Calculated properties

Calculations on PtFeSb6 (C2/m, no. 12) with r2SCAN shifted to the HSE06 gap + SOC yield a long-wavelength limit of the optical refractive index n∞ of 4.78, a clamped-ion dielectric permittivity ε(∞) of 22.9, a RI at 589 nm of 5.87, a long-wavelength refractive-index anisotropy of 0.215, a Δn(589 nm) of 0.246 and a direct absorption onset at α = 1 μm⁻¹ of 0.52 eV. With r2SCAN+rVV10 shifted to the HSE06 gap, we obtain for Cd2BaCs2S4 (C2/m, no. 12) a long-wavelength limit of the optical refractive index n∞ of 2.09, a clamped-ion dielectric permittivity ε(∞) of 4.37, a RI at 589 nm of 2.19, a long-wavelength refractive-index anisotropy of 0.049, a Δn(589 nm) of 0.054 and an Abbe's number of 14. With r2SCAN+U+rVV10 shifted to the HSE06 gap, we obtain for CrI2·2H2O (C2/m, no. 12) a long-wavelength limit of the optical refractive index n∞ of 1.90, a clamped-ion dielectric permittivity ε(∞) of 3.61, a RI at 589 nm of 1.98, a long-wavelength refractive-index anisotropy of 0.168, a Δn(589 nm) of 0.218 and a direct absorption onset at α = 1 μm⁻¹ of 2.66 eV. Calculations on AuRbCsH3 (P63/mmc, no. 194) with r2SCAN shifted to the HSE06 gap yield a long-wavelength limit of the optical refractive index n∞ of 1.87, a clamped-ion dielectric permittivity ε(∞) of 3.50, a RI at 589 nm of 1.96, a long-wavelength refractive-index anisotropy of 0.107, a Δn(589 nm) of 0.135 and an Abbe's number of 13. Calculations on AcAlRuO6 (P-31c) with r2SCAN shifted to the HSE06 gap yield a long-wavelength limit of the optical refractive index n∞ of 2.47, a clamped-ion dielectric permittivity ε(∞) of 6.09, a RI at 589 nm of 2.47, a long-wavelength refractive-index anisotropy of 0.185, a Δn(589 nm) of 0.364 and a direct absorption onset at α = 1 μm⁻¹ of 1.55 eV. Calculations on Gd2MoO6 (I-42m) with r2SCAN shifted to the HSE06 gap yield a long-wavelength limit of the optical refractive index n∞ of 2.03, a clamped-ion dielectric permittivity ε(∞) of 4.12, a RI at 589 nm of 2.07, a long-wavelength refractive-index anisotropy of 0.027, a Δn(589 nm) of 0.030 and an Abbe's number of 32. Calculations on CuAgFr2F6 (I4/mmm, no. 139) with r2SCAN shifted to the HSE06 gap yield a long-wavelength limit of the optical refractive index n∞ of 2.13, a clamped-ion dielectric permittivity ε(∞) of 4.54, a RI at 589 nm of 3.89, a long-wavelength refractive-index anisotropy of 0.291, a Δn(589 nm) of 2.726 and a direct absorption onset at α = 1 μm⁻¹ of 2.10 eV. Calculations on Na2SnP2O8 (P-3, no. 147) with r2SCAN shifted to the HSE06 gap yield a long-wavelength limit of the optical refractive index n∞ of 1.57, a clamped-ion dielectric permittivity ε(∞) of 2.48, a RI at 589 nm of 1.59, a long-wavelength refractive-index anisotropy of 0.016, a Δn(589 nm) of 0.018 and an Abbe's number of 64.